{"formula": "Ag3Na5O4", "sg": "I4/mmm", "case": "point defect Na(Ag)^0 (site 1 of 2), relative to the pure elements, supercell of 24 atoms", "xc": "AM05", "remark": "doubtful: it includes the strain energy of another functional's geometry", "formation energy [eV]": -1.37}
{"formula": "In2GaN3(11-20) surface", "sg": "P3m1", "case": "d_slab = 6.8 Å", "xc": "PBE+D3(BJ)", "remark": "doubtful: it includes the strain energy of another functional's geometry", "surface energy [J/m2]": 1.55}
{"formula": "GeSi13", "sg": "Cm", "case": "neutral Ge-on-Si antisite (site 4 of 13), 42-atom cell, Si-rich", "xc": "DFT-PBE", "remark": "doubtful: it includes the strain energy of another functional's geometry", "formation energy [eV]": -0.06}
{"formula": "Sc2Pb4NbBiO12", "sg": "Pmm2", "xc": "DFT-PBEsol", "hole mass (harmonic mean over directions) [m_e]": 0.675}